First-principles data

With CCSD(T)//ωB97X-D3(BJ), we obtain for the gas-phase dissociative electron attachment e⁻ + MoO2MeCl → MoO2Me + Cl⁻ (remark: not checked against measurements; some of this molecule's thresholds have a large triples correction) a thermodynamic threshold energy at 0 K of 1.02 eV.

Calculations on the electron-impact fragmentation of TaO(NH₂)₂ gas into the cation Ta(NH₂)₂⁺ and the atomic anion O⁻ with B2GP-PLYP-D3(BJ)//ωB97X-D3(BJ) (remark: not checked against measurements; a ground state's spin is unsure) yield a thermodynamic threshold energy at 0 K of 13.38 eV.